Computed values

| crystal | space group | method | remark | CBM effective mass [m₀] |
|---|---|---|---|---|
| Cs3Au2I | Immm | r²SCAN | - | 0.51 |
| SrMn2Cl6 | P-31m | HSE06 | - | 1.43 |
| BaCdTe2 | I-4m2 | WC | doubtful | 0.31 |
| BeZnCd4Te6 | Cm | r²SCAN | - | 0.12 |
| CsAlH2 | Cmcm | WC | - | 0.29 |
| Fr2Tl3InCl6 | Amm2 | optB88-vdW | - | 0.63 |
| Y2Ag2TeSe3 | Cm | r²SCAN | - | 0.41 |
| Y2ZnSnN4 | Pm | TASK | - | 0.18 |
| KRb3Ag2Sb2 | Pm | r²SCAN+D4 | - | 0.42 |
| ordered Cs0.75K0.25H | Pm-3m | MS1 | - | 0.55 |
| Ca6ZrSe8 | Fm-3m | LDA | - | 0.63 |
| Rb2PdSeS | C2/m | GGA-PBEsol | doubtful | 0.66 |
| MgIn2SnAs4 | I-42m | PBEsol+D3(BJ) | doubtful: the gap is so narrow that the bands may be inverted | 0.03 |
| GaB3N4 | P-43m | GGA-PBEsol | - | 0.50 |
| GaAl2B2N5 | Imm2 | revTPSS | - | 0.41 |
| Na2BiSbSe4 | P2/m | r²SCAN | - | 0.19 |
| Ag2GeTe2O | Cmc2_1 | r²SCAN+rVV10 | doubtful: the gap is so narrow that the bands may be inverted | 0.41 |
| Ag2InAlS2Se2 | P1 | r²SCAN+SOC | - | 0.16 |
| ordered Rb0.75K0.25I2 | Cm | GGA-PBEsol | doubtful | 0.26 |
| Ag2CdSiSeTe3 | Cm | TASK | - | 0.15 |
| Sc2In2Se5S | Cm | rVV10 | - | 0.16 |
| CsRbAu2Te2Se4 | C2 | OFR2 | - | 0.34 |
| Ba2Cd2O2SeTe | P3m1 | r²SCAN | - | 0.24 |
| NaIrSe2 | R-3m | GGA-PBEsol | - | 0.26 |
| Cs4Mg2Zn2As3P | Fmm2 | OFR2 | - | 0.23 |
| LiYTe2 | P3m1 | TM | - | 0.61 |
| NaBiZr2O6 | Imm2 | SCAN+rVV10 | - | 0.67 |
| CdHg2ZnTe4 | Pmm2 | mBEEF | doubtful: the gap is so narrow that the bands may be inverted | 0.02 |
| ordered Sc0.5In0.5N | Cm | MS1 | - | 0.25 |
| Sr2SI2 | P-3m1 | r²SCAN+D3(BJ) | - | 0.59 |
| ordered ZrS1.5Se0.5 | Pm | LDA | - | 0.55 |
| BaSrTe2 | R3m | LDA | - | 0.49 |